Computed values

Calculations on Sc2(SeO3)2(SeO4) in P21/c with r²SCAN yield a per-axis rms displacement of Sc atoms from equilibrium at 298 K of 0.086 angstrom, a per-axis rms displacement of Se atoms from equilibrium at 298 K of 0.089 angstrom and a per-axis rms displacement of O atoms from equilibrium at 298 K of 0.125 angstrom.
With r²SCAN, we obtain for SrMg2FeH8 in P-3m1 (at 300 K) a cubic force at classical thermal amplitudes (% of harmonic) of 19, a percentage of the inverse lifetime of heat-carrying phonons due to four-phonon collisions of 8 and a coherence contribution to lattice thermal conductivity in percent of 3.